Computed values

* Si-Br cleavage reaction between the OH⁻ anion and halogen-etched silicon in aqueous media (cluster model: Si(SiH3)3-Br), 4 further explicit waters, etchant at 1 mol/L, direct path with no adduct: ωB97M-V/SMD//B3LYP-D4 (remark: this method missed its lab check; no saddle was found, so a constrained structure stands in for it) ΔE_el of the TS relative to the separated reactants, concerted Si-O formation, Si-Br breaking and H transfer -27.0 kJ mol⁻¹
* amorphous InGaZnO4, O atom (bonded to 2 In, 1 Ga and 1 Zn; 3.89 Å from the defect) at an O vacancy holding one H (charge -1; as H on metal; the missing O was bonded to 2 In and 1 Zn; nearest metals In at 1.8 Å, In at 1.9 Å, Zn at 2.2 Å, Ga at 2.8 Å and Ga at 3.0 Å): r²SCAN (remark: such values missed their lab check; a learned potential made the glass; the structure isn't a minimum in HSE06; it may ionize in a larger cell; metals trap two of the electrons, and in HSE06 such forms are almost never as stable as charge +1) ¹⁷O quadrupole coupling constant (C_Q) -2.87 MHz, asymmetry parameter η of the electric field gradient tensor 0.62
* Ni3Si (Pm-3m), interstitial I, most stable site, I taken from I2 gas: RPBE on rescaled r2SCAN geometries (remark: not checked against measurements; the lowest interstitial has a host atom off its site, which may take a high barrier to reach; the whole cell distorts with the interstitial, so it may depend much on the cell's size; the small cell strains the interstitial, raising its energy) solution energy without ZPE correction 7.18 eV, solution energy E_sol with r²SCAN ZPE 7.20 eV
* a-GaZnO (Ga:Zn = 1:2), O atom (bonded to 1 Ga and 3 Zn; 2.89 Å from the defect) at an O vacancy holding two H (charge +2; as one H on metal and a hydroxyl; the missing O was bonded to 1 Ga and 3 Zn; nearest metals Ga at 1.7 Å, Zn at 2.1 Å, Zn at 2.3 Å, Zn at 2.9 Å and Ga at 3.4 Å): LAK on r2SCAN geometries (remark: such values missed their lab check; a learned potential made the glass) ¹⁷O quadrupole coupling constant (C_Q) -2.66 MHz
* non-crystalline In–Ga–Zn oxide with [In]:[Ga]:[Zn] = 10:1:1, O atom (bonded to 3 In and 1 Zn; 3.85 Å from the defect) at an O vacancy (charge 0; the missing O was bonded to 3 In and 1 Zn; nearest metals In at 2.1 Å, In at 2.1 Å, Zn at 2.6 Å, In at 2.9 Å and Zn at 3.7 Å): r²SCAN (remark: not checked against measurements; a learned potential made the glass; with the core hole its sign may differ) initial-state chemical shift of the O 1s binding energy from its mean in the defect-free film -0.18 eV, ΔE_B(O 1s, initial state) with respect to the same site in the defect-free cell -0.23 eV
* Σ7 (321)[-111] symmetric tilt boundary in fcc Au doped substitutionally with Pb, one Pb atom per 0.32 nm² of boundary, pulled along its normal at 0 K with the lateral lattice held, 44-site bicrystal 5.1 Å across at its narrowest with boundaries 12 Å apart, strain counted from the clean bicrystal's length, tension positive: PBEsol (remark: a rearranged structure's, as it has already given way in part) normal stress σ at a strain of 15% 9.8 GPa, normal stress σ at a strain of 15.75% 8.6 GPa, normal stress σ at a strain of 16.5% 8.9 GPa, normal stress σ at a strain of 18% 8.1 GPa, normal stress σ at a strain of 21% 8.1 GPa, normal stress σ at a strain of 24% 8.4 GPa
* in-plane diffusion of the Cu interstitial within the (10-12) twin boundary in WC-type TaN: PBEsol (remark: not checked against measurements) segregation energy of the defect from the TaN lattice interior (negative = trapped at the boundary) -5.06 eV
* polar orthorhombic (Pca21) Hf0.75Zr0.25O2 with Ga on 12.5% of the cation sites and compensating vacancies on 3.12% of the O sites, stress-free, one quasi-random Hf21Zr7Ga4O62 cell, single domain, axis 1 the long one and 3 along the polarization as counted from fluorite: LDA (remark: not checked against measurements) piezo coefficient d33 -2.4 pm/V, piezo coefficient d31 -1.2 pm/V, piezo coefficient d32 -3.0 pm/V, piezo coefficient d15 -1.2 pm/V, piezo coefficient d24 10.6 pm/V, film piezoelectric modulus d33,f under substrate clamping, along c -3.75 pm/V
* planar-constrained hexagonal h-AlN with 12.5% of the cations replaced by Ga and 12.5% by Gd, stress-free, one quasi-random Al36Ga6Gd6N48 cell: PBEsol (remark: not checked against measurements) relative energy with respect to the wurtzite phase 224.3 meV per formula unit
* B-Nb2O5 (C2/c, No. 15), substitutional copper on the niobium site: DD-RSH-CAM (remark: less sure for a partly filled d or f shell; this method missed its lab check) E(3+/1+) - E_VBM 1.64 eV, E_CBM - E(3+/1+) 3.18 eV, E(1+/0) - E_VBM 1.93 eV, E_CBM - E(1+/0) 2.89 eV, E(0/3-) - E_VBM 2.39 eV, E_CBM - E(0/3-) 2.42 eV
* HfO2 (Pca21), Sr on Hf's site next to Y on Hf's site, charge 0, spin 1/2, about C1 symmetry, nucleus: Sr with 8 O at 2.33 to 2.86 Å, part of the defect, 2.47 Å from the atom with the most spin: DD-PBE0 on HSE06 geometries (remark: a lower, rearranged state exists; the electron may be partly the host's own; the isotropic part lacks core polarization) isotropic HFC of ⁸⁷Sr 0.77 MHz, dipolar hyperfine coupling constant T of ⁸⁷Sr (A∥ = a_iso + 2T) -0.61 MHz
* cubic ordered Ga0.875Al0.125As (F-43m, No. 216), substitutional strontium on the gallium site, an ordered alloy, on the 24g site with 4 As neighbours at a mean 2.46 Å, with the pure elements as reservoirs: HSE06 (remark: not checked against measurements) formation energy with the Fermi level at midgap 1.29 eV, most stable charge state with the Fermi level at midgap -1 e, defect formation energy ΔH_D,q (q = 0, E_F = E_V) 1.64 eV, defect formation energy ΔH_D,q (q = -1, E_F = E_V) 2.04 eV
* dissociation of adsorbed Ru(acac)2(CO)2 into Ru(CH3C(O)CHC(CH2)O)(acac)(CO)2* and H* over Ru(10-15) at a precoverage of 5.9 NH per nm², 1.69 nm² cell, acac: acetylacetonate: harmonic transition-state theory on RPBE//rev-vdW-DF2 (remark: the search may have missed a lower arrangement of the layer; may be too fast, as any rise to the separated fragments isn't counted) log10 of the reactive sticking probability at 300 °C, assuming no blocking by the layer -20.6
* clean MgO(100), Xe atom (no bond to the surface) of reacted XeF2 (split into Xe (with no bond to the surface) and 2 × F (on Mg)), coverage 0.71 per nm²: r2SCAN ΔSCF on r2SCAN+rVV10 geometries (remark: its lab check passed, but had no case like this; other products may be lower) Xe 3d5/2 BE (vs. E_vac of the adsorbate-free surface, one-point calibration to experiment) 675.17 eV
* a-InGaO (In:Ga = 2:1), mean spectrum of 8 random O atoms, defect-free, quenched sample 8, 1 eV broadening, energy scale calibrated to ZnO's measured peak: r2SCAN with half a core hole (remark: not checked against measurements; a learned potential made the glass) σ_peak (O K-edge absorption, 1st of 2 peaks) 0.95 Mb, O K-edge absorption cross section at the 2nd of 2 peaks 0.94 Mb
* β-Ga2O3, complex of substitutional lithium on the gallium site and substitutional silicon on the gallium site, charge 0, spin 1/2, on the Ga site with 4 O at a mean 1.84 Å and the Ga site with 4 O at a mean 1.84 Å, about C1 symmetry, nucleus: Ga with 4 O at 1.83 to 1.87 Å, 3.34 Å from the atom with the most spin: PBEsol on HSE06 geometries ⁶⁹Ga quadrupole coupling constant 16.0 MHz, Voronoi spin population of the atom -0.001 electrons